Task: estimate the PET-OMat-S (machine-learned potential) result for a (010)-oriented surface of NbW₃ [Cmmm, #65] (4.5 Å thick film).
Answer: surface energy per unit area 2.8 J/m^2